fluorinated bixbyite Y2O3(111) with a surface F density of 9.3 × 10¹⁴ cm⁻², surface Y atom (bonded to 3 O and 4 F; 1.2 Å below the surface's top heavy atom; one of 5 alike) by r²SCAN+rVV10 (remark: one of several forms of this termination) => shortest Y–O bond length 2.16 Å, d_max(Y–O) 2.27 Å, shortest Y–F bond length 2.32 Å, d_max(Y–F) 2.45 Å
osmium (Os) (#194), free-standing 1.24 nm diameter [0001] nanowire, 37 atoms per repeat, 300 K, current along the wire by RPBE on rescaled r²SCAN geometries (remark: not checked against measurements; functionals differ widely on its moments; the k-mesh may miscount a channel) => ballistic conductance at -0.2 eV relative to the Fermi level 15.1 G₀, ballistic conductance at -0.1 eV relative to the Fermi level 14.0 G₀, ballistic conductance at +0.1 eV relative to the Fermi level 12.6 G₀, ballistic conductance at +0.2 eV relative to the Fermi level 13.0 G₀
diamond cubic silicon (#227), Au-B pair (Au(Si)–B(Si)), charge 0, spin 1, about C1 symmetry, nucleus: Si with 3 Si at 2.34 to 2.38 Å and 1 Au at 2.48 Å, 4.06 Å from the atom with the most spin by PBEsol on HSE06 geometries (remark: the ground state is unsure) => net spin within the atom's Voronoi cell 0.163 electrons
the gas-phase dissociative ionization e⁻ + FeBr2(CO)4 → FeBr2(CO)3 + CO⁺ + 2 e⁻ by B2GP-PLYP-D3(BJ)//ωB97X-D3(BJ) (remark: not checked against measurements; a ground state's spin is unsure) => reaction threshold energy from thermochemistry at 0 K 15.20 eV
MnCp2 adsorbed on hydroxylated α-Al2O3(0001), with 15.3 bridging OH per nm², coverage 0.73 per nm², intact by r²SCAN+rVV10 => total Bader charge summed over the adsorbate atoms, net of nuclear charge 0.00 e, change in vacuum level on adsorption 0.12 eV, absolute Hirshfeld spin moment of the adsorbate 5.00 Bohr magnetons
Si3N4, recoiling Si atom, β-Si3N4 structure, bonded to 4 N, 182-atom cell at 0 K, kicked about 3° off [11-20], 25° from pointing at a bonded neighbour, on a line that passes 0.7 Å from the N atom 1.6 Å ahead, one trajectory after a recoil of 39.1 eV by PBEsol on r²SCAN geometries (remark: not checked against measurements) => trajectory maximum of E_pot − E_pot(perfect crystal) 30.53 eV
elementary step Al(CH3)2BrCl* + * → Al(CH3)BrCl* + CH3* on Al-terminated Al3Ta(110) by RPBE//rev-vdW-DF2 (remark: only an estimate, as no saddle converged) => reaction barrier measured from the adsorbed reactant 1.13 eV
Pd5SnSi (#123), r2SCAN structure by r²SCAN+SOC + Boltzmann transport with a constant relaxation time (remark: the same calculation in r2SCAN missed its lab check on Hall coefficients for a constant mean free path) => ordinary R_H at 295 K (H ∥ a, low-field limit, negative if electron-like) 7.51 ×10⁻¹⁰ m³/C, initial slope dρ_H/dB of the ordinary Hall resistivity at 295 K for B ∥ c (negative if electron-like) 2.36 ×10⁻¹⁰ m³/C, ordinary Hall coefficient R_0 in the weak-field limit at 295 K, averaged over directions (negative for electron-like carriers) 5.79 ×10⁻¹⁰ m³/C
CHNH* → CNH* + H* on the Si-terminated CoSi2(111) surface by rev-vdW-DF2 (remark: not checked against measurements) => reaction energy for separately adsorbed reactants and products 0.55 eV
IGZO (InGaZnO4) (#10), P at the O position, Ga and Zn ordered in rows, charge +1, on the O site with 2 Ga at 1.90 Å and 2 Zn at 1.99 to 2.34 Å, atom: O with 1 P at 1.71 Å and 1 In at 2.13 Å, 1.7 Å from the defect by PBEsol ΔSCF on r²SCAN geometries (remark: such values missed their lab check) => ΔE_B(O 1s) relative to the same site in the perfect lattice 1.18 eV, O 1s core-level binding energy shift relative to the average over O sites in the perfect crystal 0.94 eV
anatase TiO2 with 2 Sr for Ti and 2 O vacancies in 8 formula units, lowest arrangement found, stress-free by HSE06 on r²SCAN+rVV10 geometries (remark: the same calculation in r2SCAN+rVV10 missed its lab check; the rutile cell is probably only metastable; the rutile cell is partly reconstructed; functionals give different forms of the rutile cell; the anatase cell is probably only metastable; the anatase cell is partly reconstructed; these methods wrongly put other TiO2 phases below rutile) => ΔE vs. rutile -137.8 meV per formula unit
amorphous In-Ga-Zn-O (In:Ga:Zn = 10:1:1), Zn atom (bonded to 5 O at 1.90 to 2.46 Å), defect-free, quenched sample 1 by HSE06 on r²SCAN geometries (remark: such values missed their lab check; a learned potential made the glass; the sign means little, as η is near 1) => nuclear quadrupole coupling constant C_Q of ⁶⁷Zn 22.3 MHz
the gas-phase dissociative ionization e⁻ + InMe2Ph → InMe2⁺ + Ph + 2 e⁻ by ωB97M-V//ωB97X-D3(BJ) (remark: not checked against measurements) => reaction threshold energy from thermochemistry at 0 K 9.04 eV
aqueous [ZrF6]²⁻, octahedral, singlet by ωB97M-V/SMD//B3LYP-D4 with no outer waters => highest occupied molecular orbital (HOMO) energy -11.999 eV, lowest unoccupied MO energy (orbital may be spatially diffuse) 0.930 eV, implicit solvation energy -809.3 kJ mol⁻¹, molecular dipole moment referenced to the center of mass 0.01 D
gas-phase ligand exchange between MoO2Cl2 and AlH(CH3)2 to form MoH(O)2Cl and Al(CH3)2Cl by transition-state theory with Eckart tunneling on r²SCAN-D4//ωB97X-D3(BJ) (remark: not checked against measurements; in ωB97M-V at 300 °C it's limited by collisions, so only an upper bound; overstated, as the saddle lies below the reactants) => log10 of the bimolecular rate constant in cm³/(molecule·s) at 100 °C (high-pressure limit) -9.5, log10 of the bimolecular rate constant in cm³/(molecule·s) at 200 °C (high-pressure limit) -9.4, log10 of the bimolecular rate constant in cm³/(molecule·s) at 300 °C (high-pressure limit) -9.4, log10 of the bimolecular rate constant in cm³/(molecule·s) at 400 °C (high-pressure limit) -9.6
Re on Mo's site beside O on S's site in free-standing monolayer 2H-MoS2 by hybrid DFT (HSE06) (remark: such sites, shapes and spins missed their lab check) => d_min(Re–O) in charge state 0 2.03 Å, q_Bader(Re), charge state 0 1.22 e, d_min(O–Re) in charge state 0 2.03 Å, q_Bader(O), charge state 0 -1.06 e, d_min(Re–O) in charge state -1 2.03 Å, q_Bader(Re), charge state -1 1.24 e